Simulation summary

Formula & Space group & Case & Theory & Remark & Result \\
\hline
GaPt$_5$P & P4/mmm, No. 123 & -4.5% strain along [110], no Poisson relaxation & r²SCAN & - & DOS within ~0.2 eV of E$_F$ 0.173 states/eV per atom; strain energy 46.45 meV per atom; uniaxial stress σ (positive in tension) -23.86 GPa \\
BaO$_2$ & I4$_1$/amd, No. 141 & - & HSE & doubtful: the run may have ended in a false, metastable or unconverged electronic or spin state & DOS within ~0.2 eV of E$_F$ 1.006 states/eV per atom \\
cubic Zr$_{2}$MoRh & Fm$\bar{3}$m, no. 225 & - & mBEEF & - & DOS within ~0.2 eV of E$_F$ 0.692 states/eV per atom; average band velocity magnitude at E$_F$ 4.598 10⁵ m/s \\
BaAgGa3 & I4mm & +2.4% biaxial strain in the (001) plane & BLYP & doubtful & DOS within ~0.2 eV of E$_F$ 0.530 states/eV per atom; strain energy 4.027 meV per atom \\
Fe$_4$TiMg & F-43m, No. 216 & - & SCAN & doubtful & DOS within ~0.2 eV of E$_F$ 1.041 states/eV per atom; spin polarization near the Fermi level -64.77 %; largest atomic spin magnetic moment 2.398 μB \\
WZrSiGe & Pmm2 & - & v2-sregTM & - & DOS within ~0.2 eV of E$_F$ 0.418 states/eV per atom \\
Pd$_3$RhSc$_4$ & P4/mmm, No. 123 & - & WC & doubtful & DOS within ~0.2 eV of E$_F$ 0.596 states/eV per atom \\
LaN$_2$ & C2/c, No. 15 & - & HISS+SOC & - & DOS within ~0.2 eV of E$_F$ 0.215 states/eV per atom \\